First-principles data

formula, symmetry, functional, field gradient Vzz (Te) [×10²¹ V/m²], field gradient's asymmetry (Te)
AgTeO2(NO3), Pbcn, DFT-r2SCAN, -48.3, 0.42